Computed values

Task: estimate the SevenNet-0+D3(BJ) (machine-learned potential) result for monoclinic Ga₂TeS₄ (C2/m) (remark: doubtful: the cell and its end members may not have kept one structure).
Answer: mixing enthalpy with respect to C2/m Ga₂Te₅ and C2/m Ga₂S₅ -136.4 meV/atom

Task: estimate the r²SCAN+D3(BJ) result for monoclinic Ga₂Te₂S₃ (C2/m) (remark: doubtful: the cell and its end members may not have kept one structure).
Answer: mixing enthalpy with respect to C2/m Ga₂Te₅ and C2/m Ga₂S₅ -4.235 meV/atom